Calculated properties

the reactant complex of the gas-phase abstraction Ir(Me-amd)(CO)2 + H → Ir(CH3NC(CH3)NCH2)(CO)2 + H2, doublet; Me-amd: N,N'-dimethylacetamidinate
functional: ωB97X-D3(BJ)
S − S(separated reactants) at 298 K and 1 bar: -104.7 J/(mol K)
iridium–hydrogen interatomic distance for the additional bond joining the reactants: 1.63 angstrom
Ir-H Mayer bond order (extra bond between the reactants): 0.86
Hirshfeld partial charge summed over the first reactant's atoms: 0.07 e
total spin population on the atoms of the first reactant: 0.86

complex between the products TiH4 and HI of the gas-phase TiH3I + H2 protolysis, singlet
functional: ωB97X-D3(BJ)
S − S(separated reactants) at 298 K and 1 bar: -91.6 J/(mol K)
Hirshfeld partial charge summed over the first reactant's atoms: 0.10 e

encounter complex for gas-phase conversion of TaHF4 and AlH3 into TaH2F3 and AlH2F by ligand exchange, singlet
functional: ωB97X-D3(BJ)
S − S(separated reactants) at 298 K and 1 bar: -153.1 J/(mol K)
tantalum–aluminum interatomic distance for the additional bond joining the reactants: 2.86 angstrom
Ta-Al Mayer bond order (extra bond between the reactants): 0.36
hydrogen–aluminum interatomic distance for the additional bond joining the reactants: 1.72 angstrom
H-Al Mayer bond order (extra bond between the reactants): 0.43
Hirshfeld partial charge summed over the first reactant's atoms: -0.01 e

post-reaction complex of the ligand exchange RuOF4 + AlI3 → RuOF3I + AlFI2 in the gas phase, singlet
functional: ωB97X-D3(BJ)
S − S(separated reactants) at 298 K and 1 bar: -169.5 J/(mol K)
fluorine–aluminum interatomic distance for the additional bond joining the reactants: 1.82 angstrom
F-Al Mayer bond order (extra bond between the reactants): 0.58
oxygen–iodine interatomic distance for the additional bond joining the reactants: 3.28 angstrom
O-I Mayer bond order (extra bond between the reactants): 0.18
Hirshfeld partial charge summed over the first reactant's atoms: -0.12 e

pre-reactive complex for the protonolysis reaction Mo(CH3O)2Cl2 + CH3OH → Mo(CH3O)3Cl + HCl in the gas phase, triplet
functional: ωB97X-D3(BJ)
S − S(separated reactants) at 298 K and 1 bar: -170.2 J/(mol K)
Hirshfeld partial charge summed over the first reactant's atoms: -0.21 e
total spin population on the atoms of the first reactant: 1.96

gas-phase complex formed between HfF4 and HN(CH3)2 before protolysis releases HF and leaves Hf(N(CH3)2)F3, singlet
functional: ωB97X-D3(BJ)
S − S(separated reactants) at 298 K and 1 bar: -154.6 J/(mol K)
Hirshfeld partial charge summed over the first reactant's atoms: -0.28 e

product complex of the gas-phase protolysis Mo((CH3)3CN)2(N(CH3)2)2 + HCOOH → Mo((CH3)3CN)2(N(CH3)2)(HCOO) + HN(CH3)2, singlet
functional: ωB97X-D3(BJ)
S − S(separated reactants) at 298 K and 1 bar: -207.3 J/(mol K)
Hirshfeld partial charge summed over the first reactant's atoms: 0.27 e

ligand-exchange intermediate for MoBr4(g) + Al(CH3)3(g) → Mo(CH3)Br3(g) + Al(CH3)2Br(g), triplet, with both the old and the new bonds
functional: ωB97X-D3(BJ) (ωB97X-V for some structures)
S − S(separated reactants) at 298 K and 1 bar: -183.0 J/(mol K)

pre-reactive complex for the protonolysis reaction In(CH3O)Cl2 + CH3OH → In(CH3O)2Cl + HCl in the gas phase, singlet
functional: ωB97X-D3(BJ)
S − S(separated reactants) at 298 K and 1 bar: -151.4 J/(mol K)
Hirshfeld partial charge summed over the first reactant's atoms: -0.24 e

an intermediate of the gas-phase ligand exchange ZrF4 + SiH2Cl2 → ZrHF3 + SiHCl2F, singlet, with both the old and the new bonds
functional: ωB97X-D3(BJ)
S − S(separated reactants) at 298 K and 1 bar: -153.4 J/(mol K)
zirconium–silicon interatomic distance for the additional bond joining the reactants: 2.91 angstrom
Zr-Si Mayer bond order (extra bond between the reactants): 0.20
zirconium–chlorine interatomic distance for the additional bond joining the reactants: 2.75 angstrom
Zr-Cl Mayer bond order (extra bond between the reactants): 0.33
Hirshfeld partial charge summed over the first reactant's atoms: -0.07 e

the reactant complex of the gas-phase abstraction Ir(EtCp)(CO)2 + O → Ir(cyclo[C(CHCH3)CHCHCHCH])(CO)2 + OH, triplet
functional: ωB97X-D3(BJ)
S − S(separated reactants) at 298 K and 1 bar: -117.4 J/(mol K)
iridium–oxygen interatomic distance for the additional bond joining the reactants: 2.37 angstrom
Ir-O Mayer bond order (extra bond between the reactants): 0.47
Hirshfeld partial charge summed over the first reactant's atoms: 0.29 e
total spin population on the atoms of the first reactant: 0.58

product complex of the gas-phase protolysis Ru(acac)3 + HCl → Ru(acac)2Cl + Hacac, doublet; Hacac: acetylacetone (enol), acac: acetylacetonate
functional: ωB97X-D3(BJ)
S − S(separated reactants) at 298 K and 1 bar: -134.6 J/(mol K)
Hirshfeld partial charge summed over the first reactant's atoms: 0.20 e
total spin population on the atoms of the first reactant: 0.94

pre-reactive complex for the protonolysis reaction Ta(CH3O)2Cl3 + CH3OH → Ta(CH3O)3Cl2 + HCl in the gas phase, singlet
functional: ωB97X-D3(BJ)
S − S(separated reactants) at 298 K and 1 bar: -155.7 J/(mol K)
Hirshfeld partial charge summed over the first reactant's atoms: -0.19 e

intermediate of the gas-phase ligand exchange Zr(N(CH3)2)4 + AlCl3 → Zr(N(CH3)2)3Cl + Al(N(CH3)2)Cl2, singlet, with both the old and the new bonds, off the path
functional: ωB97X-D3(BJ)
S − S(separated reactants) at 298 K and 1 bar: -202.9 J/(mol K)
Hirshfeld partial charge summed over the first reactant's atoms: 0.19 e

reactant complex of the gas-phase ligand exchange Ti(N(CH3)2)4 + Al(CH3)2Cl → Ti(N(CH3)2)3Cl + Al(N(CH3)2)(CH3)2, singlet
functional: ωB97X-D3(BJ)
S − S(separated reactants) at 298 K and 1 bar: -230.2 J/(mol K)
Hirshfeld partial charge summed over the first reactant's atoms: 0.32 e

encounter complex for gas-phase conversion of WOF4 and Al(CH3)2Cl into WOClF3 and Al(CH3)2F by ligand exchange, singlet
functional: ωB97X-D3(BJ) (ωB97X-V for some structures)
S − S(separated reactants) at 298 K and 1 bar: -179.3 J/(mol K)

the product complex of the gas-phase reaction WCl5 + Si(OSiH3)3 → WCl4 + SiCl(OSiH3)3, triplet; second reactant: a molecular model of an E′ centre, which is a threefold Si with an unpaired electron; surface modeled: silica
functional: ωB97X-D3(BJ)
S − S(separated reactants) at 298 K and 1 bar: -200.2 J/(mol K)
Hirshfeld partial charge summed over the first reactant's atoms: -0.11 e
total spin population on the atoms of the first reactant: 1.98

post-reaction complex of the ligand exchange GeCl4 + Ga(CH3)3 → GeCl3CH3 + Ga(CH3)2Cl in the gas phase, singlet
functional: ωB97X-D3(BJ)
S − S(separated reactants) at 298 K and 1 bar: -144.1 J/(mol K)
chlorine–gallium interatomic distance for the additional bond joining the reactants: 2.72 angstrom
Cl-Ga Mayer bond order (extra bond between the reactants): 0.19
Hirshfeld partial charge summed over the first reactant's atoms: -0.14 e

pre-reactive complex for the protonolysis reaction HfCl4 + PH3 → Hf(PH2)Cl3 + HCl in the gas phase, singlet
functional: ωB97X-D3(BJ)
S − S(separated reactants) at 298 K and 1 bar: -136.3 J/(mol K)
Hirshfeld partial charge summed over the first reactant's atoms: -0.23 e

product complex of the gas-phase silylation Co(Me-amd)2 + SiH4 → Co(Me-amd)(SiH3) + HMe-amd, quartet; HMe-amd: N,N'-dimethylacetamidine, Me-amd: N,N'-dimethylacetamidinate
functional: ωB97X-D3(BJ)
S − S(separated reactants) at 298 K and 1 bar: -122.1 J/(mol K)
Hirshfeld partial charge summed over the first reactant's atoms: 0.18 e
total spin population on the atoms of the first reactant: 2.91

encounter complex for gas-phase conversion of MoO2F2 and SiH(CH3)3 into MoH(O)2F and SiF(CH3)3 by ligand exchange, singlet
functional: ωB97X-D3(BJ)
S − S(separated reactants) at 298 K and 1 bar: -144.8 J/(mol K)
Hirshfeld partial charge summed over the first reactant's atoms: -0.07 e

product complex of the gas-phase ligand exchange Hf(N(CH3)2)3Cp + AlH3 → HfH(N(CH3)2)2Cp + AlH2(N(CH3)2), singlet
functional: ωB97X-D3(BJ)
S − S(separated reactants) at 298 K and 1 bar: -188.8 J/(mol K)
nitrogen–aluminum interatomic distance for the additional bond joining the reactants: 1.92 angstrom
N-Al Mayer bond order (extra bond between the reactants): 0.68
Hirshfeld partial charge summed over the first reactant's atoms: 0.23 e

product complex of the gas-phase silylation Ni(CH2CHCH2)Cp + SiHCl3 → Ni(SiCl3)Cp + CH3CHCH2, singlet
functional: ωB97X-D3(BJ)
S − S(separated reactants) at 298 K and 1 bar: -173.0 J/(mol K)
Hirshfeld partial charge summed over the first reactant's atoms: 0.12 e

product complex of the gas-phase ligand exchange SiH(CH3)2(N(CH3)2) + Al(CH3)3 → Si(CH3)3(N(CH3)2) + AlH(CH3)2, singlet
functional: ωB97X-D3(BJ)
S − S(separated reactants) at 298 K and 1 bar: -219.1 J/(mol K)
nitrogen–aluminum interatomic distance for the additional bond joining the reactants: 2.07 angstrom
N-Al Mayer bond order (extra bond between the reactants): 0.45
Hirshfeld partial charge summed over the first reactant's atoms: 0.18 e